First-principles data

Calculations on silver impurity atoms dissolved in zirconium boride (P6/mmm) (rich limits set by the pure elements or spontaneous vacancies, ignoring other compounds) with r2SCAN (remark: this method missed its lab check; may not be converged with the cell's size; this route is in doubt) yield an equilibrium activation energy of diffusion by Zr vacancies, from its most stable site (Zr-rich) of 11.85 eV and an equilibrium activation energy of diffusion by Zr vacancies, from its most stable site (B-rich) of 6.65 eV.